Q: What does r2SCAN give for a neutral vacancy on the iron sublattice in orthorhombic CsFeCl₄ (Pnma) (24-atom cell)?
A: The total magnetic moment per cell is 16 Bohr magnetons and the largest on-site spin moment is 3.884 Bohr magnetons.

Q: What does PBEsol give for Te substituting for Br (2-fold site) in KBr3 (R-3m) (1 in 24)?
A: The total magnetic moment per cell is 1 Bohr magnetons and the largest on-site spin moment is 0.481 Bohr magnetons.

Q: What does SCAN give for an aluminum-for-tin substitution in orthorhombic SnGeO₄ (Cmmm) (25% Al) (remark: doubtful)?
A: The total magnetic moment per cell is 0.185 Bohr magnetons and the largest on-site spin moment is 0.045 Bohr magnetons.

Q: What does HSE06 give for a neutral vacancy on the phosphorus sublattice (site 1 of 5) in monoclinic B₆P₅As (Cm) (24-atom cell)?
A: The total magnetic moment per cell is 1 Bohr magnetons and the largest on-site spin moment is 0.328 Bohr magnetons.

Q: What does PBEsol give for a tantalum-for-aluminum substitution in orthorhombic MgAl₂O₄ (Cmcm) (1 in 12)?
A: The total magnetic moment per cell is 2 Bohr magnetons and the largest on-site spin moment is 0.809 Bohr magnetons.

Q: What does HISS give for a neutral native ruthenium interstitial in cubic Fr₂KRuF₆ (Fm-3m) (30-atom cell)?
A: The total magnetic moment per cell is 5 Bohr magnetons and the largest on-site spin moment is 2.439 Bohr magnetons.

Q: What does LAK give for a zirconium-for-scandium substitution in monoclinic ScO₂ (C2/m) (1 in 8)?
A: The total magnetic moment per cell is 1 Bohr magnetons and the largest on-site spin moment is 0.232 Bohr magnetons.

Q: What does r2SCAN give for Ta substituting for Ti in Mg2ZrTiO6 (P4mm) (1 in 4)?
A: The total magnetic moment per cell is 1 Bohr magnetons and the largest on-site spin moment is 0.249 Bohr magnetons.

Q: What does PBEsol give for a neutral vacancy on the silicon sublattice (site 2 of 2) in tetragonal NpSi₃ (P4/mmm) (32-atom cell) (remark: doubtful)?
A: The total magnetic moment per cell is 1.682 Bohr magnetons.

Q: What does LDA+U give for Ni substituting for Li in ilmenite-type LiNbO3 (R-3) (1 in 8)?
A: The total magnetic moment per cell is 1 Bohr magnetons and the largest on-site spin moment is 1.516 Bohr magnetons.

Q: What does PBEsol give for Ga substituting for Fe in LiLa2FeO6 (R-3) (1 in 4) (remark: not the ground state)?
A: The total magnetic moment per cell is 11 Bohr magnetons and the largest on-site spin moment is 2.209 Bohr magnetons.

Q: What does PBEsol give for Fe substituting for Co in PdCoGe (P-62m) (1 in 9) (remark: not the ground state; doubtful)?
A: The total magnetic moment per cell is 9.335 Bohr magnetons.

Q: What does r2SCAN+rVV10 give for a germanium-for-bismuth substitution in tetragonal LaBiO₂Te (I4mm) (1 in 5) (remark: doubtful: the moment doesn't fit the electron count, so bands are partly filled on this k-mesh)?
A: The total magnetic moment per cell is 0.770 Bohr magnetons and the largest on-site spin moment is 0.146 Bohr magnetons.

Task: estimate the PBEsol result for a tungsten-for-mercury substitution in tetragonal Cu₂HgSnTe₄ (I-42m) (1 in 4) (remark: doubtful: the cell isn't fully relaxed).
Answer: total magnetic moment per cell 0.215 Bohr magnetons and largest on-site spin moment 0.138 Bohr magnetons

Task: estimate the r2SCAN+rVV10 result for a neutral Hf-on-Zn antisite in ZnHfN2 (I-42d) (32-atom cell) (remark: doubtful: the moment doesn't fit the electron count, so bands are partly filled on this k-mesh).
Answer: total magnetic moment per cell 1.763 Bohr magnetons and largest on-site spin moment 0.129 Bohr magnetons

Q: What does r2SCAN+rVV10 give for a copper-for-aluminum substitution in alpha2-Ti₃Al (1 in 12) (remark: doubtful: the moment doesn't fit the electron count, so bands are partly filled on this k-mesh)?
A: The total magnetic moment per cell is 2.782 Bohr magnetons and the largest on-site spin moment is 0.623 Bohr magnetons.

Q: What does PBEsol+U give for a copper-for-magnesium substitution (site 2 of 2) in orthorhombic Mg₆CdZnO₈ (Cmmm) (1 in 12)?
A: The total magnetic moment per cell is 0.998 Bohr magnetons and the largest on-site spin moment is 0.651 Bohr magnetons.

Q: What does LDA give for substitutional manganese in t-Se (11.1% Mn)?
A: The total magnetic moment per cell is 3 Bohr magnetons and the largest on-site spin moment is 2.804 Bohr magnetons.

Q: What does PBEsol give for a zirconium-for-scandium substitution in rhombohedral Lu₂ScAlO₆ (R3) (1 in 4)?
A: The total magnetic moment per cell is 1 Bohr magnetons and the largest on-site spin moment is 0.146 Bohr magnetons.

Task: estimate the r2SCAN+D3(BJ) result for a carbon-for-sulfur substitution in tetragonal GeS₂ (P4₂/nmc) (1 in 16).
Answer: total magnetic moment per cell 1.999 Bohr magnetons

Task: estimate the HSE12s result for a neutral vacancy on the oxygen sublattice (4-fold site) in rhombohedral MgFeCo₃O₈ (R-3m) (26-atom cell).
Answer: total magnetic moment per cell 10 Bohr magnetons and largest on-site spin moment 4.052 Bohr magnetons

Q: What does optPBE-vdW give for a neutral As vacancy in Yb4Rh7As6 (Im-3m) (34-atom cell) (remark: doubtful; 4f moments left out)?
A: The total magnetic moment per cell is 0.000 Bohr magnetons.

Task: estimate the MS0 result for a neutral Sb vacancy in B4PAsSb2 (I-42m) (32-atom cell).
Answer: total magnetic moment per cell 0.998 Bohr magnetons and largest on-site spin moment 0.100 Bohr magnetons

Q: What does r2SCAN give for a neutral Zr-on-Cu antisite (next to 1 Cu, 2 S, 2 Te and 2 Zr) in Cu2ZrSTe2 (P-1) (24-atom cell)?
A: The total magnetic moment per cell is 1 Bohr magnetons and the largest on-site spin moment is 0.170 Bohr magnetons.

Q: What does r2SCAN+rVV10 give for a neutral vacancy on the aluminum sublattice (next to 4 As) in triclinic Ga₃Al₂PAs₄ (P1) (30-atom cell) (remark: doubtful: the moment doesn't fit the electron count, so bands are partly filled on this k-mesh)?
A: The total magnetic moment per cell is 1.123 Bohr magnetons and the largest on-site spin moment is 0.174 Bohr magnetons.

Task: estimate the WC result for W substituting for Ti in ramsdellite TiO2 (Pnma) (1 in 8) (remark: doubtful: the moment doesn't fit the electron count, so bands are partly filled on this k-mesh).
Answer: total magnetic moment per cell 1.823 Bohr magnetons and largest on-site spin moment 0.726 Bohr magnetons

Q: What does r2SCAN give for a gallium-for-manganese substitution in orthorhombic Cu₂MnZrS₄ (Fmm2) (1 in 4) (remark: doubtful: the moment doesn't fit the electron count, so bands are partly filled on this k-mesh)?
A: The total magnetic moment per cell is 4.792 Bohr magnetons and the largest on-site spin moment is 4.180 Bohr magnetons.

Q: What does TASK give for N substituting for S (site 1 of 3) in BaCaGeS4 (P21/m) (1 in 16)?
A: The total magnetic moment per cell is 1 Bohr magnetons and the largest on-site spin moment is 0.631 Bohr magnetons.

Q: What does PBEsol+SOC give for a gold-for-silicon substitution (site 2 of 4) in triclinic SiO₂ (P1) (1 in 8)?
A: The total magnetic moment per cell is 0.960 Bohr magnetons, the largest on-site spin moment is 0.453 Bohr magnetons and the largest absolute orbital contribution to an atom's magnetic moment is 0.099 Bohr magnetons.

Q: What does HSE06 give for a manganese-for-vanadium substitution in corundum-type V₂O₃ (R-3c) (1 in 16)?
A: The total magnetic moment per cell is 34 Bohr magnetons and the largest on-site spin moment is 4.123 Bohr magnetons.

Q: What does r2SCAN give for a palladium-for-lithium substitution (3-fold site) in orthorhombic Li₂O (Pnma) (6.25% Pd)?
A: The total magnetic moment per cell is 1 Bohr magnetons and the largest on-site spin moment is 0.668 Bohr magnetons.

Q: What does r2SCAN give for a neutral vacancy on the chlorine sublattice in rhombohedral Rb₂MnHgCl₆ (R-3) (30-atom cell) (remark: not the ground state)?
A: The total magnetic moment per cell is 14 Bohr magnetons and the largest on-site spin moment is 4.447 Bohr magnetons.